Computed values

We ran r2SCAN meta-GGA on Ca1 Pd6 Ti1(110) (space group #123) and found that its surface energy γ is 1.57 J/m².
We ran r2SCAN meta-GGA on N5 O1 Ti6(131) (space group #12) and found that its surface energy γ is 1.46 J/m².
We ran r2SCAN meta-GGA on the (112) surface of Ag16Al15BSe8S24 (space group P1) and found that its surface energy γ is 0.50 J/m².
We ran r2SCAN meta-GGA on Ni1 Sc2 Si3(110) (space group #59) (non-spin-polarized) and found that its surface energy γ is 1.50 J/m².
When O6 Sn1 Sr4(10-11) (space group #167) is calculated with r2SCAN meta-GGA, the surface energy γ is 1.08 J/m².
When Ca1 Mg1 Zn1(111) (space group #38) is calculated with r2SCAN meta-GGA, the surface energy γ is 0.75 J/m².
We ran vdW-DF-cx on the (0001) surface of BiTe (space group P-3m1) and found that its surface energy γ is 0.20 J/m².
When the (110) surface of Y2AgHg (space group Fm-3m) is calculated with r2SCAN meta-GGA, the surface energy γ is 1.04 J/m².
We ran r2SCAN meta-GGA on the (10-10) surface of Ti2AlN (space group P63/mmc) and found that its surface energy γ is 1.87 J/m².
We ran r2SCAN meta-GGA on Cu6 La1 Pd6(130) (space group #71) and found that its surface energy γ is 1.61 J/m².
We ran r2SCAN meta-GGA on B16 Fe1 W15(110) (space group #5) and found that its surface energy γ is 2.99 J/m².
When Al5 Hf1 Ni2(114) (space group #139) (non-spin-polarized) is calculated with r2SCAN meta-GGA, the surface energy γ is 1.74 J/m².
When Hg1 In3 Zr2(131) (space group #65) is calculated with r2SCAN meta-GGA, the surface energy γ is 1.06 J/m².
When Ag8 Bi7 Cl40 K8 Y1(111) (space group #2) is calculated with r2SCAN meta-GGA (remark: perhaps lowered by a distortion), the surface energy γ is 0.19 J/m².
We ran DFT (PBEsol) on P2 Rh3 Sr1(100) (space group #12) and found that its surface energy γ is 1.35 J/m².
When a (130) slab of calcium metagermanate (CaGeO3) (space group #63) is calculated with r2SCAN meta-GGA, the surface energy γ is 0.82 J/m².
When the (0001) surface of Ti2Ni3Ge (space group P63/mmc) is calculated with r2SCAN meta-GGA, the surface energy γ is 1.91 J/m².
We ran r2SCAN+rVV10 on As1 Li1 Mg1(331) (space group #216) and found that its surface energy γ is 0.84 J/m².
We ran r2SCAN+rVV10 on the (310) surface of CdZn4Se5 (space group I-4) and found that its surface energy γ is 0.69 J/m².
When the (211) surface of RbTiWO5F (space group Ima2) is calculated with r2SCAN meta-GGA, the surface energy γ is 0.73 J/m².
When the (001) surface of KLaSiSe4 (space group P21) is calculated with r2SCAN meta-GGA, the surface energy γ is 0.15 J/m².
We ran r2SCAN+rVV10 on the (210) surface of Sr4GaSb (space group Pnma) and found that its surface energy γ is 0.64 J/m².
When Cr5 W3(100) (space group #38) is calculated with r2SCAN meta-GGA, the surface energy γ is 2.88 J/m².
When the (131) surface of YCu4Al (space group Cmmm) is calculated with r2SCAN meta-GGA, the surface energy γ is 1.59 J/m².